Pd2PtCoSi4 (space group Pm, #6), -1% [010] uniaxial strain | GGA-PBEsol | density of states within about 0.2 eV of the Fermi level 0.276 states/eV per atom | energy relative to the unstrained cell 0.414 meV/atom | uniaxial stress, positive in tension -0.846 GPa
ScMg4RbAs4 (space group P2/m, #10), (001)-plane biaxial strain: +3%, cell clamped out of plane | GGA-PBEsol | hole mass (harmonic mean over directions) 0.225 m_e | energy relative to the unstrained cell 14.71 meV/atom | mean in-plane stress, positive in tension 3.188 GPa